Simulation summary

When a film with its surfaces parallel to the (11-20) planes of Sc2Al (about 7 Å thick, with zirconium in place of the outermost scandium) is calculated with DFT (PBE), the work function Φ is 4.04 eV.

We ran DFT (PBE) on a neutral Ti vacancy (6-fold site) in TiO2(B) [C2/m] (36-atom cell) and found that its maximum site-projected spin moment is 0.646 Bohr magnetons.

When a substitutional Ga impurity at the Si site (site 7 of 7) in rhombohedral ordered Ge0.125Si0.875 [R3m] (substitution level 1/28) is calculated with DFT (PBEsol), the lattice parameter a is 3.860 Å, the length of lattice vector c is 37.96 Å, the average bond length at the dopant site (4 nearest neighbors) is 2.377 Å and the lattice volume change on a per-atom basis is 0.398 %.

When a freestanding sheet of Pb2Sn2SeS5 is calculated with SevenNet-0 (machine-learned potential) (remark: doubtful: it includes the strain energy of another functional's geometry), the E_f is -0.37 eV atom⁻¹.